DFT results

At the r2SCAN level, Hf3CN2 (#164) shows a bandwidth of hyperbolic dispersion of 0.00 eV and an avg. Im ε_inter for λ from 800 to 2500 nm of 3.4.

According to r2SCAN, LaAgZn2Al (#44) has a bandwidth of hyperbolic dispersion of 0.00 eV and an avg. Im ε_inter for λ from 800 to 2500 nm of 35.

At the r2SCAN level, Au2SnSb (Pmmm) shows a bandwidth of hyperbolic dispersion of 0.00 eV and an avg. Im ε_inter for λ from 800 to 2500 nm of 31.

At the r2SCAN level, Sc3RhAg2 (#65) shows a bandwidth of hyperbolic dispersion of 0.00 eV and an avg. Im ε_inter for λ from 800 to 2500 nm of 18.